First-principles data

Within r2SCAN meta-GGA, HfLa2CaO6 (P21/c, no. 14) is found to have a root-mean-square displacement of Ca along one axis at 298 K of 0.072 Å, a root-mean-square displacement of La along one axis at 298 K of 0.078 Å, a root-mean-square displacement of Hf along one axis at 298 K of 0.061 Å and a root-mean-square displacement of O along one axis at 298 K of 0.095 Å.
Within r2SCAN+rVV10, CdZn3Se4 (P-4m2) is found to have a root-mean-square displacement of Cd along one axis at 298 K of 0.131 Å, a root-mean-square displacement of Zn along one axis at 298 K of 0.116 Å and a root-mean-square displacement of Se along one axis at 298 K of 0.103 Å.
Li2BaBe4O6 (P4/ncc) was studied in r2SCAN meta-GGA, where its root-mean-square displacement of Li along one axis at 298 K equals 0.107 Å, its root-mean-square displacement of Ba along one axis at 298 K equals 0.078 Å, its root-mean-square displacement of Be along one axis at 298 K equals 0.071 Å and its root-mean-square displacement of O along one axis at 298 K equals 0.074 Å.
Within r2SCAN meta-GGA, GaMnCu2S4 (I-42m, no. 121) is found to have a root-mean-square displacement of Cu along one axis at 298 K of 0.117 Å, a root-mean-square displacement of Mn along one axis at 298 K of 0.107 Å, a root-mean-square displacement of Ga along one axis at 298 K of 0.100 Å and a root-mean-square displacement of S along one axis at 298 K of 0.099 Å.
Within r2SCAN meta-GGA, CoCaOS (P63mc, no. 186) is found to have a root-mean-square displacement of Ca along one axis at 298 K of 0.097 Å, a root-mean-square displacement of Co along one axis at 298 K of 0.091 Å, a root-mean-square displacement of O along one axis at 298 K of 0.094 Å and a root-mean-square displacement of S along one axis at 298 K of 0.091 Å.
Within r2SCAN meta-GGA, Y3LuO6 (C2, no. 5) is found to have a root-mean-square displacement of Lu along one axis at 298 K of 0.061 Å, a root-mean-square displacement of Y along one axis at 298 K of 0.063 Å and a root-mean-square displacement of O along one axis at 298 K of 0.074 Å.
2H-InAs was studied in r2SCAN+rVV10, where its root-mean-square displacement of In along one axis at 298 K equals 0.112 Å and its root-mean-square displacement of As along one axis at 298 K equals 0.103 Å.
layered LiCoO2 (R-3m) was studied in r2SCAN+U, where its root-mean-square displacement of Li along one axis at 298 K equals 0.107 Å, its root-mean-square displacement of Co along one axis at 298 K equals 0.049 Å and its root-mean-square displacement of O along one axis at 298 K equals 0.062 Å.
Within r2SCAN meta-GGA, GaN (P42/mnm, no. 136) is found to have a root-mean-square displacement of Ga along one axis at 298 K of 0.060 Å and a root-mean-square displacement of N along one axis at 298 K of 0.065 Å.
Within r2SCAN+rVV10, CuIn5Se4S4 (P-42m) is found to have a root-mean-square displacement of Cu along one axis at 298 K of 0.161 Å, a root-mean-square displacement of In along one axis at 298 K of 0.116 Å, a root-mean-square displacement of Se along one axis at 298 K of 0.113 Å and a root-mean-square displacement of S along one axis at 298 K of 0.122 Å.
Within r2SCAN+U, CrLaSeO6 (P-31c, no. 163) is found to have a root-mean-square displacement of La along one axis at 298 K of 0.078 Å, a root-mean-square displacement of Cr along one axis at 298 K of 0.065 Å, a root-mean-square displacement of Se along one axis at 298 K of 0.060 Å and a root-mean-square displacement of O along one axis at 298 K of 0.084 Å.
BaPr2CoS5 (I4/mcm) was studied in r2SCAN meta-GGA, where its root-mean-square displacement of Ba along one axis at 298 K equals 0.111 Å, its root-mean-square displacement of Pr along one axis at 298 K equals 0.084 Å, its root-mean-square displacement of Co along one axis at 298 K equals 0.090 Å and its root-mean-square displacement of S along one axis at 298 K equals 0.101 Å.